Simulation summary

mBEEF predicts that monoclinic ScBiSe3 [P21/m] has an average volume per atom of 29.0 Å³ per atom. SevenNet-l3i5 (machine-learned potential) predicts that trigonal Ge2Sn4Se5Te [P3m1] (-1.5% biaxial strain parallel to (11-20)) has an average volume per atom of 27.1 Å³ per atom. r2SCAN+D3(BJ)-ATM predicts that trigonal Ba3TiSn2O9 [P-3m1] has an average volume per atom of 13.5 Å³ per atom. HSE06 gives orthorhombic Bi2SnO5 [Cmc21] an average volume per atom of 16.4 Å³ per atom. optPBE-vdW predicts that tetragonal La2Pd2PBiO2 [P4mm] has an average volume per atom of 20.1 Å³ per atom. CHGNet 0.3.0 (machine-learned potential) predicts that tetragonal La2NiP2 [I4/mmm] (+1.5% biaxial strain parallel to (100)) has an average volume per atom of 25.3 Å³ per atom. Stillinger-Weber (force field) predicts that Cd4SSe2Te [R3m] (-1% biaxial strain in the (10-10) plane) has an average volume per atom of 28.0 Å³ per atom. PET-OMat-S (machine-learned potential) gives orthorhombic Sc2GaN3 [Pmmm] an average volume per atom of 11.1 Å³ per atom. r2SCAN gives MgZr2C [R3m] an average volume per atom of 19.1 Å³ per atom. HSE06 gives orthorhombic Sr2NiCuP2 [Amm2] an average volume per atom of 20.3 Å³ per atom. TM gives AgNi4Sn [F-43m] an average volume per atom of 12.9 Å³ per atom. rev-vdW-DF2 gives MgLaSn2 [P4/mmm] an average volume per atom of 26.7 Å³ per atom. r2SCAN gives MgSc2SiO6 [I4/m] an average volume per atom of 9.5 Å³ per atom. PET-OMAD-S (machine-learned potential) gives Sr6SiGeO2 [Imm2] (at 1 GPa) an average volume per atom of 24.4 Å³ per atom. HSE06+D3(BJ) gives orthorhombic GaCl [Cmcm] (+0.8% uniaxial strain parallel to [001]) (remark: doubtful: it relaxed to a cell whose proportions differ from the given one's by over 8%) an average volume per atom of 25.2 Å³ per atom. rVV10 predicts that hexagonal WSSe [P-6m2] has an average volume per atom of 19.9 Å³ per atom.